Calculated properties

Fe8TiY3 in R3m by r2SCAN => partial DOS of Y 4d states at E_F per eV and Y atom 0.31, partial DOS of Ti 3d states at E_F per eV and Ti atom 0.29, partial DOS of Fe 3d states at E_F per eV and Fe atom 0.36
ZnPtMg2Ba in I4mm by r2SCAN => partial DOS of Ba 5d states at E_F per eV and Ba atom 0.85, partial DOS of Pt 5d states at E_F per eV and Pt atom 0.14, partial DOS of Zn 3d states at E_F per eV and Zn atom 0.007
Zn4PtIrSi2 in P-6m2 by r2SCAN => wavelength of the reflectance dip 600 nm, reflectivity at the dip wavelength 43 %
C10H14O4 in C2 by r2SCAN+rVV10 => effective hole mass m_h along the reciprocal axis a* 3.6 mₑ, b-axis hole effective mass 12 mₑ, c-axis hole effective mass 23 mₑ